Task: estimate the GGA-PBEsol result for InAlN₂ [P6̄m2] (remark: without LO-TO splitting).
Answer: maximum zone-center phonon frequency (no LO-TO splitting) 665 cm⁻¹

Q: What does GGA-PBEsol give for a 2D slab of AlBCO (remark: without LO-TO splitting)?
A: The maximum zone-center phonon frequency (no LO-TO splitting) is 1019 cm⁻¹.